Computed values

| Crystal | Case | Method | Formation energy [eV] |
|---|---|---|---|
| M2-phase vanadium(IV) oxide | neutral vacant vanadium site (Va<sub>V</sub>), site 4i at 0.26 0 0.49, V-rich | r2SCAN+U | 6.0 |